Simulation summary

We ran r2SCAN+rVV10 on tetragonal ordered BeTe0.75S0.25 in I-42m, tetragonal and found that its magnetic moment is 0.00 μB/atom.
We ran r2SCAN meta-GGA on Ca2Sc2N3 in R-3m and found that its density is 3.19 g/cm³, its energy relative to competing phases is 83 meV/atom, its cohesive energy E_c is 5.34 eV per atom and its DOS at E_F is 0.09 per eV per atom.
We ran G₀W₀@r2SCAN on tetragonal Nd2LuGa5O12 in I4_1/acd, tetragonal (start: r²SCAN) (remark: 4f levels left out) and found that its minimum direct G0W0 band gap (r2SCAN starting point) is 5.65 eV and its lowest direct bandgap relative to the fundamental bandgap (one-shot GW from r2SCAN) is 0.00 eV.
When FeRh3O6 in R3 is calculated with r2SCAN+U, the bulk modulus B_0 is 241 GPa.
We ran r2SCAN+rVV10 on trigonal Li2HfAs2 in P-3m1, trigonal and found that its formation enthalpy is -0.98 eV per atom.
We ran BSE on r2SCAN on triclinic Na2(H2O2)(PF6)2 in P-1, triclinic and found that its X-ray linear dichroism (XLD) at the oxygen K edge is 18.17 Mb and its redshift of the first oxygen K-edge peak from the conduction band onset by the Bethe-Salpeter equation is 8.7 eV.
We ran r2SCAN meta-GGA on Cu2AuVSe4 in P31 and found that its bulk modulus B_0 is 37 GPa.
We ran r2SCAN+U on hexagonal GaHfMo3O8 in P6_3mc, hexagonal and found that its formation enthalpy is -2.37 eV per atom.